DFT results

Q: What does HSE06 give for rhombohedral C<sub>3</sub>Mo<sub>2</sub>Ti<sub>2</sub> in R-3m, #166?
A: The calculated band gap is 0.00 eV.

Q: What does DD-PBE0 give for tetragonal BaFGaO<sub>4</sub>Sr<sub>2</sub> in I4/mcm, #140?
A: The calculated band gap is 6.63 eV.

Task: estimate the r2SCAN result for hexagonal PdSe<sub>2</sub>Ti<sub>6</sub> in P-62m, #189.
Answer: calculated band gap 0.00 eV

Task: estimate the mBEEF result for orthorhombic Ag<sub>2</sub>GeS<sub>2</sub>Se<sub>2</sub>Zn in Fmm2, #42 (fixed Ag<sub>2</sub>CdGeS<sub>2</sub>Se<sub>2</sub> cell).
Answer: calculated band gap 0.45 eV

Task: estimate the vdW-DF-C09 result for tetragonal Mo<sub>2</sub>Zr<sub>5</sub> in I4/mmm, #139 (fixed Nb<sub>5</sub>Mo<sub>2</sub> cell).
Answer: calculated band gap 0.00 eV

Q: What does LDA give for cubic CrSi in Pm-3m, #221?
A: The calculated band gap is 0.00 eV.
As measured, CrSi (P213) has a band gap of 0 eV (metallic, no gap).

Task: estimate the HSEsol result for ZrTi3Si3Ge in Pm (+1.8% shear strain between [100] and [010]).
Answer: calculated band gap 0.00 eV

Q: What does evGW0@r2SCAN give for triclinic CrF<sub>6</sub>Ge<sub>2</sub> in P-1, #2?
A: The calculated band gap is 4.41 eV.

Q: What does PBEsol+SOC give for tetragonal Fe<sub>2</sub>O<sub>9</sub>Sr<sub>3</sub>Ti in P4/mmm, #123?
A: The calculated band gap is 0.00 eV.

Q: What does BEEF-vdW give for LaLu5Ru4Ni2 in I4/mmm?
A: The calculated band gap is 0.00 eV.

Task: estimate the HSE12s result for FeCu12In3 in P4/mmm (+1.5% uniaxial strain along [100]).
Answer: calculated band gap 0.00 eV

Task: estimate the sX-LDA result for trigonal HfS<sub>6</sub>TiV in P312, #149.
Answer: calculated band gap 0.00 eV

Task: estimate the r2SCAN+D3(BJ) result for trigonal Ge<sub>3</sub>SSe<sub>5</sub> in P31m, #157.
Answer: calculated band gap 0.16 eV

Task: estimate the LDA result for orthorhombic Ag<sub>5</sub>Cu in Cmmm, #65 (biaxially strained by -1.5% in the (001) plane).
Answer: calculated band gap 0.00 eV

Task: estimate the DD-r2SCANH result for CdI3 in C2.
Answer: calculated band gap 3.44 eV

Task: estimate the PBEsol result for NbPt2Al in Fm-3m (on the lattice of NbRu2Al).
Answer: calculated band gap 0.00 eV